Crystal  System  Theory  Remark  Quadrupole coupling C_Q of ⁷¹Ga [MHz]  Field-gradient asymmetry η
low-density a-InGaZnO4 model with ρ = 5.24 g·cm⁻³  Ga atom (neighbours O at 1.82, 1.88 and 1.89 Å; H at 1.63 Å; nearest metal Zn at 3.16 Å; 1.63 Å from the defect) at an O vacancy holding one H (charge +1; as H on metal; the missing O was bonded to 2 Ga and 1 Zn; nearest metals Ga at 1.7 Å, Zn at 1.8 Å, Ga at 2.8 Å, Zn at 3.4 Å and Ga at 3.7 Å)  LAK on r2SCAN geometries  such values missed their lab check; a learned potential made the glass; the structure isn't a minimum in HSE06; includes a lasting rearrangement of the glass  9.6  0.79